Computed values

We ran r²SCAN on trigonal NiAuGe2 (space group P-3m1, trigonal) (remark: metallic, and in good metals electrons carry most of the heat) and found that its B/G is 3.23, its longitudinal wave velocity is 4.19 km s⁻¹, its sound velocity v_T (shear mode) is 1.96 km s⁻¹, its mean sound speed is 2.21 km s⁻¹, its Θ_D is 260 K and its lower limit of lattice thermal conductivity is 0.71 W m⁻¹ K⁻¹.
When Sc4RhAu2Zn (space group R-3m) is calculated with r²SCAN, the reflectivity at 450 nm is 35 %, the reflectivity at 550 nm is 39 %, the reflectivity at 633 nm is 49 % and the reflectivity at 650 nm is 51 %.
We ran r²SCAN on monoclinic Ba8Sr2Au (space group C2/m, monoclinic) and found that its ρ_calc is 3.67 g/cm^3.
We ran r²SCAN on Ba3Lu2WO9 (space group P-3m1) and found that its electron eff. mass (ab plane) is 1.0 m_e and its m_e*[001] is 1.6 m_e.
We ran r²SCAN+rVV10 on orthorhombic RbCeAuSe3 (space group Cmcm, orthorhombic) and found that its Rb 4p electron count per atom (filled states) is 6.0, its occupied Rb 4p band centre relative to the VBM is -10.66 eV, its Ce 5d electron count per atom (filled states) is 2.2, its Ce 4f electron count per atom (filled states) is 1.1, its occupied Ce 4f band centre relative to the VBM is -0.78 eV and its Au 5d electron count per atom (filled states) is 9.6.
When cubic Ca2TiSiO6 (space group Fm-3m, cubic) is calculated with r²SCAN with spin–orbit coupling, the r2SCAN-calculated gap including spin-orbit effects is 2.86 eV.
We ran r²SCAN with spin–orbit coupling on monoclinic Na2ZnGeO4 (space group Pc, monoclinic) and found that its spin splitting ΔE_VB is 4 meV and its conduction-electron spin splitting is 0.00 meV.
We ran r²SCAN+rVV10 on monoclinic InAl2SnSe6 (space group C2/c, monoclinic) and found that its shortest Al–Se distance is 2.37 Å, its shortest In–Se distance is 2.70 Å and its shortest Sn–Se distance is 2.75 Å.
When monoclinic Rb3AcPu2S6 (space group C2/m, monoclinic) is calculated with r²SCAN+rVV10 shifted to the HSE06 gap, the 589 nm index of refraction with vibration direction nearly normal to (001) is 2.03, the RI at 589 nm (vibration direction 6° from a) is 2.22 and the n_b(589 nm) is 2.25.
We ran r²SCAN on Y5NbRu6 (space group Immm) and found that its Y 4d electron count per atom (filled states) is 2.1, its occupied Y 4d band center relative to the Fermi level is -1.98 eV, its Nb 4d electron count per atom (filled states) is 3.9, its occupied Nb 4d band center relative to the Fermi level is -2.52 eV, its Ru 4d electron count per atom (filled states) is 7.4 and its occupied Ru 4d band center relative to the Fermi level is -1.74 eV.
When orthorhombic Ca2ZnMoN4 (space group Pmn21, orthorhombic) is calculated with r²SCAN, the unsigned quadrupole coupling constant (QCC) of Zn is 4.23 MHz, the highest NQR transition frequency for Zn is 1.12 MHz, the electric field gradient (EFG) V_zz at molybdenum nuclei is 7.79 ×10²¹ V/m², the η of the EFG at Mo is 0.71, the unsigned quadrupole coupling constant (QCC) of Mo is 4.14 MHz and the highest NQR transition frequency for Mo is 1.15 MHz.
When orthorhombic La3AgO (space group Pnma, orthorhombic) is calculated with r²SCAN+rVV10, the La 5d projected DOS at the Fermi level (states/eV per La atom) is 0.86, the La 4f projected DOS at the Fermi level (states/eV per La atom) is 0.080, the Ag 4d projected DOS at the Fermi level (states/eV per Ag atom) is 0.080 and the O 2p projected DOS at the Fermi level (states/eV per O atom) is 0.028.
When Tl2PuSe3 (space group P21/m) is calculated with r²SCAN+rVV10, the average Bader volume of Tl is 31.0 Å3, the average Bader volume of Pu is 20.5 Å3 and the average Bader volume of Se is 32.6 Å3.
When monoclinic Mg3BiSb (space group P21/m, monoclinic) is calculated with r²SCAN+rVV10, the unsigned quadrupole coupling constant (QCC) of Sb is 53.3 MHz and the highest NQR transition frequency for Sb is 14.7 MHz.
When SrCaFeO4 (space group I4mm) is calculated with r²SCAN+U, the theoretical band-gap energy is 0.00 eV.
When rhombohedral NiGa2O4 (space group R3m, rhombohedral) is calculated with r²SCAN+U, the energy above hull (E_hull) is 65 meV/atom and the ρ_calc is 6.08 g/cm^3.